{"formula": "Si dangling bond (backed by two Si and one O) with added O near the interface of HfO2/SiO2 on Si(001)", "case": "d = 0.5 Å into Si, interface 4: lower Si(001)/SiO₂", "xc": "HISS", "remark": "one site in one model; the site was built around H, so may be tight; a lower structure may be missing; not checked against measurements", "energy required to remove the O atom to a free neutral atom at fixed defect charge 0 [eV]": 5.18}
{"formula": "O added to a Si dangling bond backed by two C and one N, near the interface between nitrided SiO₂ and the (11-20) face of 4H-SiC", "case": "depth 0.7 Å in 4H-SiC, interface 2", "xc": "HISS", "remark": "one site in one model; the site was built around H, so may be tight; a lower structure may be missing; not checked against measurements", "energy required to remove the O atom to a free neutral atom at fixed defect charge 0 [eV]": 4.69, "energy required to remove the O atom to a free neutral atom at fixed defect charge -1 [eV]": 6.83, "binding energy relative to an isolated O atom (positive if bound) with the Fermi level at the 4H-SiC valence band maximum [eV]": 3.03, "binding energy with respect to free atomic oxygen for a mid-gap Fermi level in 4H-SiC (positive means favourable) [eV]": 5.44, "energy cost of removing the bound O as a free atom with EF at the conduction band edge of 4H-SiC [eV]": 6.83}
{"formula": "a Ga dangling bond (backed by three N) with added O near the interface of Si3N4 on the polar faces of Al0.25Ga0.75N", "case": "0.6 Å into the Al0.25Ga0.75N from interface 1, the metal face, (0001), of Al0.25Ga0.75N against Si3N4", "xc": "HISS", "remark": "one site in one model; the defect moves or rebonds away from this site; the site was built around H, so may be tight; a lower structure may be missing; the passivant also bonds to other atoms; not checked against measurements", "energy required to remove the O atom to a free neutral atom at fixed defect charge -1 [eV]": 7.31, "binding energy relative to an isolated O atom with the Fermi level at the conduction band minimum of Al₀.₂₅Ga₀.₇₅N (positive = bound) [eV]": 7.31}
{"formula": "As dangling bond backed by one each of Al, Ga and In, with an O atom added, near the interface of Al₂O₃ on As-terminated In₀.₅Ga₀.₅As(001)", "case": "bottom As-terminated (001) In₀.₅Ga₀.₅As/Al₂O₃ interface #2, site 0.8 Å into In₀.₅Ga₀.₅As", "xc": "r2SCAN meta-GGA", "remark": "one site in one model; the defect moves or rebonds away from this site; the site was built around H, so may be tight; a lower structure may be missing; the passivant also bonds to other atoms; not checked against measurements", "energy required to remove the O atom to a free neutral atom at fixed defect charge +1 [eV]": 6.10, "binding energy relative to an isolated O atom (positive if bound) with the Fermi level at the valence band maximum of In₀.₅Ga₀.₅As [eV]": 6.10, "energy cost of removing the bound O as a free atom with EF at mid-gap of In₀.₅Ga₀.₅As [eV]": 6.10}